PBE gives orthorhombic LiSrAs (space group Pnma) a D_calc of 4.00 g/cm3, an E_hull (compound itself excluded from the hull) of -62 meV per atom and an energy of cohesion of 3.10 eV/atom.

r²SCAN predicts that La2IrAu (space group P21/m) has a volume of 25.9 Å³ per atom.

PBE predicts that trigonal Ag₂MnF₆ (space group P3̄m1) has a magnetic moment of 0.00 μB per atom.

r²SCAN predicts that tetragonal Mn₂Cu₃ZnAl₂ (space group P4̄m2) has a volume of 13.2 Å³ per atom.

r²SCAN gives rhombohedral Ba₂CrOsO₆ (space group R3̄m) a D_calc of 7.61 g/cm3, an E_hull (compound itself excluded from the hull) of 10 meV per atom and an energy of cohesion of 5.67 eV/atom.

PBEsol predicts that orthorhombic RbLiMnO₂ (space group Amm2) has a D_calc of 4.09 g/cm3.

r2SCAN+U predicts that Mn2TeO6 (space group P21/c) has a transport spin polarization for the optimal current direction of 0.0 %, a max. AM spin splitting of 0.00 eV, an average AM spin splitting of 0.000 eV and an energy gain of the most stable altermagnetic configuration over the lowest non-altermagnetic one of -16.7 meV per magnetic atom.

r2SCAN+rVV10 predicts that cubic CsRb₂Bi (space group F4̄3m) has an enthalpy of formation of -0.47 eV/atom.